Computed values

r2SCAN+rVV10 run on amorphous Ta2O5, reaction Ta-O + CH3OH → Ta-OCH3 + H-O of one molecule with one Ta-O bond, at one 2.03 Å bond picked as typical, with the attacked Ta bonded to 6 O, and the leaving O to 3 Ta at angles of 130° and 135° to the bond (remark: not checked against measurements; a learned potential made the glass; other bonds change too; the search is unsure in glasses with a metal) finished: relative energy ΔE of the reactant complex (free gas + empty glass = 0) = 0.32 eV
HSE run on Si3N4 capped with SiO2, Si atom (bonded to 4 N at 1.66 to 1.84 Å; 2.9 Å from the defect's centre; 4.5 Å into the amorphous Si3N4 from the other interface) at a Si dangling bond (backed by three N) with Sb in place of the Si (charge 0; 6.6 Å into the amorphous Si3N4 from the interface) in a stack (remark: one small model of the interface) finished: ground-state intrinsic atomic orbital (IAO) charge on the silicon atom = 1.43 e
DD-r2SCAN run on ordered Hf0.5Zr0.5O2 (Pc), substitutional N impurity at the O site (N_O), O site, 2 Hf + 2 Zr neighbours at a mean 2.19 Å, net moment 1 μB at charge 0 and 0 μB at charge -1, metastable form at charge 0 (remark: one charge is never the lowest (negative U); such barriers missed their lab check, and real ones can be far lower) finished: classical activation energy for electron capture at charge 0, from the CC diagram = 1.89 eV, Marcus barrier for electron capture in charge state 0 = 1.94 eV
DD-PBE0 on HSE06 geometries run on monoclinic HfO2 (P21/c), Al on Hf's site next to Nb on Hf's site, charge +1, spin 1/2, about C1 symmetry, nucleus: Hf with 7 O at 2.03 to 2.32 Å, 2.32 Å from the atom with the most spin (remark: a lower, rearranged state exists) finished: integrated spin magnetization in the atom's Voronoi volume = -0.009 electrons